Calculated properties

Task: estimate the r2SCAN result for a neutral Fe_{Mn} center in V₂MnFe (space group P4/mmm) (calculated in a cell of 32 atoms) (remark: doubtful).
Answer: DOS within ~0.4 eV of EF 0.760 states/eV per atom, electron spin polarization in an energy window around EF 22.62 %, total magnetic moment per cell 8.21 Bohr magnetons and maximum atom-resolved spin moment 2.295 Bohr magnetons

Q: What does PBE give for ScZnAlO₄ (space group R3m) (remark: doubtful)?
A: The hole eff. mass (directional harmonic avg.) is 1.843 m₀.

Task: estimate the r2SCAN result for a (001)-oriented surface of low cristobalite (silicon dioxide) (film 15.8 angstroms in thickness).
Answer: specific surface energy 2.21 J/m^2
When SiO2 (phase not stated) is measured, the mean surface energy is 0.287 J/m².

Task: estimate the PBEsol result for a Cl_{Se} center (site 4 of 5) in W₂Mo₂Se₅Te₃ (space group P3m1) (1 in every 15 substituted) (remark: doubtful).
Answer: total magnetic moment per cell 0.000 Bohr magnetons and maximum atom-resolved spin moment 0.000 Bohr magnetons

Task: estimate the LDA result for a neutral V_{O} center (4-fold site) in CuGaGe₂O₆ (space group R3) (calculated in a cell of 40 atoms).
Answer: mean outward displacement of first-shell atoms from the defect site -0.204 Å and largest host-atom relaxation distance 0.757 Å

Task: estimate the PBE result for a neutral V_{Ni} center in PdNi₂ (space group P3̄m1) (calculated in a cell of 27 atoms).
Answer: DOS within ~0.4 eV of EF 1.490 states/eV per atom, electron spin polarization in an energy window around EF -65.25 %, total magnetic moment per cell 14.67 Bohr magnetons and maximum atom-resolved spin moment 0.805 Bohr magnetons

Task: estimate the PBE result for Ga₄ScAlN₆ (space group Cm).
Answer: static dielectric constant ε0 11.2

Task: estimate the PBE+D3(BJ) result for a two-dimensional crystal of Ce₂TeI₂ (space group R3̄m) (1L nanosheet).
Answer: calculated energy gap 0.00 eV